According to rev-vdW-DF2, the reaction CH3CH* → CH2CH* + H* on Ir(211) has a C-H bond length in the transition state (breaking bond) of 1.49 angstrom, an abs(ν_imag) at the TS, rigid slab of 685 cm^-1, a q_ads(TS), net Bader charge of -0.12 e and a ZPE(TS) − ZPE(reactant state) of -0.10 eV.
According to transition-state theory on optB88-vdW//r2SCAN+rVV10, RuO4 adsorbed on a full inhibitor layer of benzotriazole (bound by benzotriazole → C6H5N3*; 1.9 per nm²), less one molecule per cell, on clean (0001) facet of Ru (lateral cell area 1.57 nm², under 10 Pa of gas) (remark: not checked against measurements; its electronic state is in doubt; with estimated vibrations) has a log10 θeq of the intact molecule at 250 °C, neglecting reactions of 0.0.
At the r2SCAN on r2SCAN+rVV10 geometries level, a surface Hf atom (bonded to 6 O, and to N of the adsorbate; 3.2 Å below the adsorbate-free surface's top heavy atom) beside intact adsorbed NEt3 on non-crystalline HfO2 carrying 6.7 OH per nm² of surface (areal coverage of 0.84 per square nanometer) (remark: one small patch, and a learned potential made the glass) shows a Bader charge on Hf in the ground state of 2.61 e and a Bader charge of Hf with the core hole (hole charge included) of 2.74 e.
At the LAK on r2SCAN geometries level, an O atom (neighbours Zn at 1.90 Å (which has 4 O), In at 2.08 Å (4 O), Zn at 2.16 Å (4 O), In at 2.23 Å (5 O); 3.98 Å from the defect) at an O vacancy (charge +2; the missing O was bonded to 3 In and 1 Zn; nearest metals In at 2.4 Å, In at 2.6 Å, Zn at 2.8 Å, In at 3.2 Å and Zn at 3.3 Å) in low-density amorphous structure of InGaZnO4 at 5.24 grams per cubic centimetre (remark: such values missed their lab check; a learned potential made the glass; includes a lasting rearrangement of the glass) shows a nuclear quadrupole coupling constant C_Q of ¹⁷O of 3.33 MHz and an asymmetry parameter of the nuclear quadrupole interaction of 0.54.
According to harmonic transition-state theory on rev-vdW-DF2, the H-loss step CH3NCH* → CH3NC* + H* on the ScSi(010) slab (Sc/Si-terminated, bulk cell edges c < a < b) (remark: this method missed its lab check on barriers) has a log10 of the forward rate coefficient in s⁻¹ at 200 °C of 5.8, a log10 of the forward rate coefficient in s⁻¹ at 300 °C of 7.1, a log10 of the forward rate coefficient in s⁻¹ at 400 °C of 8.0 and a log10 of the backward rate constant in site⁻¹ s⁻¹ at 300 °C and unit coverages of 6.1.
At the r2SCAN+rVV10//rev-vdW-DF2 level, the reaction CH3* → CH2* + H* on Al/Ni-terminated NiAl(110) precovered with 5.3 CH3 per nm² (0.94 nm² of surface per periodic cell) (remark: not checked against measurements) shows a reaction energy at infinite separation of the adsorbed species of 0.28 eV.
At the r2SCAN-D4//ωB97X-D3(BJ) level, the dissociation of OsBr3 into OsBr2 and Br in the gas phase (remark: not checked against measurements) shows a BDE at 0 K of 3.17 eV.
According to ωB97M-V without VV10//ωB97X-D3(BJ), gaseous Sn(NHMe)4 (name: tetrakis(methylamido)tin) has a μ of 0.01 D.
At the PBE0-D3(BJ)//ωB97X-D3(BJ) level, the gas-phase electron-impact dissociative ionization AlCl(SH) + e⁻ → Cl⁺ + Al(SH) + 2e⁻ (remark: not checked against measurements) shows a thermodynamic threshold (T = 0 K) of 16.39 eV.
According to ωB97X-D3(BJ), the transition state of the gas-phase oxidative addition RhCp + CH3OH → RhH(CH3O)Cp (on the S = 1 surface) has a length of the O-H bond being cleaved of 1.46 angstrom, a MBO(O–H) for the breaking bond of 0.33, an interatomic distance R(Rh-O) of the incipient bond of 2.02 angstrom, a BO_Mayer(Rh–O) of the forming bond of 0.53, an interatomic distance R(Rh-H) of the incipient bond of 1.58 angstrom and a BO_Mayer(Rh–H) of the forming bond of 0.63.
According to PBEsol, Nb_6 on one layer of hexagonal BN (h-BN) (lowest-energy isomer identified, without surface reaction) (remark: the same calculation in r2SCAN+rVV10 missed its lab check; the program warned about an electronic state) has an Eb/n relative to isolated gas-phase atoms (positive = bound) of 5.01 eV.
According to PBE0-D3(BJ)/SMD//B3LYP-D4 with 12 explicit outer waters, the formation of [Cu(C6H5N3)(H2O)2]⁺ from [Cu(H2O)4]⁺ and C6H5N3 in water with loss of 2 H2O (ligand, in any protonation state: benzotriazole) (remark: the same calculation in ωB97M-V/SMD missed its lab check; the method's mean absolute error on like measurements is 2.2 log units) has a log10 of the stability constant at 25 °C of 5.4.